DFT results

Formula, Space group, System, Method, Computed band gap [eV]
Sc2TiZn3 (110), "P4/mmm, #123", 13.7 Å thick film, HSE06 hybrid DFT, 0.0
IrSn2, -, "(311)-cut slab, ≈8 Å thick, Sn → Ge substitution at the outermost Sn sites", HSE06 hybrid DFT, 0.0
Cs3Al2GaBi3H3, "R3, #146", -, GW (G0W0 from HSE06), 1.1
Zr2InAl (100), "I-4m2, #119", 6.2 Å thick film, HSE06 hybrid DFT, 0.0